[r²SCAN-D4//ωB97X-D3(BJ)] gaseous In(EtCp)Me2, name: (ethylcyclopentadienyl)dimethylindium (remark: not checked against measurements): IE_v = 7.54 eV, adiabatic IE with rearrangement upon ionization = 6.98 eV, EA (adiabatic, to the rearranged anion) = 0.64 eV, anion VDE (rearranged anion structure) = 1.47 eV